Computed values

| Compound | Case | Functional | Remark | Unrelaxed removal energy of neutral Br (all atoms fixed) [eV] |
|---|---|---|---|---|
| H-passivated Si(100)-2×1 (one H on every dimer atom) after H-to-Br exchange at an areal density of 3.4 nm⁻² | recoil ejection of Br from the surface, kick along the outward normal to the Br atom, which has 1 Br-Si bond to the surface and is outermost, 1.18 nm² cell at 0 K | RPBE on r2SCAN geometries | the same calculation in r2SCAN missed its lab check on differences between elements' cohesive energies | 3.33 |